Computed values

tetragonal ordered GeTe0.5S0.5 (P4/mmm); PET-OMat-S (machine-learned potential); bulk modulus 52 GPa
tetragonal SrGaNO2 (P4/mmm); PET-OMat-S (machine-learned potential); bulk modulus 117 GPa